{"compound": "ordered Si0.5Ge0.5C", "space_group": "P4/mmm", "method": "RPBE", "bulk modulus [GPa]": 191}
{"compound": "rock-salt AlAs", "space_group": "Fm-3m", "method": "GFN1-xTB (tight binding)", "bulk modulus [GPa]": 92, "observed": "AlAs (F-43m): bulk modulus = 78.1 GPa"}
{"compound": "ordered Sr0.375Ca0.625", "space_group": "I4/mmm", "method": "PBE", "remark": "doubtful: differences from other cells or methods may come from unequal k-meshes, smearings or other settings", "bulk modulus [GPa]": 15}
{"compound": "ordered LiZnAs0.75P0.25", "space_group": "P-43m", "method": "PBE", "bulk modulus [GPa]": 56}